With r2SCAN, we obtain for TaAs2 [C2/m] (-2% biaxial strain in the (001) plane) a cell volume per atom of 18 Å3/atom.

With r2SCAN, we obtain for inverse perovskite Ti3InN (uniaxial [001] strain of -2.4%) an E_strained − E_unstrained of -1.712 meV atom⁻¹ and a σ (uniaxial, tension positive) of -0.317 GPa.

With EAM (force field), we obtain for Ta3W13 [Amm2, No. 38] a G_Hill of 137.7 GPa, a polycrystalline Young's modulus (Hill) of 356.0 GPa, a Poisson's ratio from the Hill-averaged bulk and shear moduli of 0.292, a polycrystalline longitudinal sound velocity of 4.992 km s⁻¹, an aggregate shear-wave velocity VS of 2.704 km s⁻¹ and a θD^el of 355.4 K.

Calculations on ordered LiGaSe1.5Te0.5 [C2, No. 5] with LDA yield a CBM effective mass of 0.22 m₀.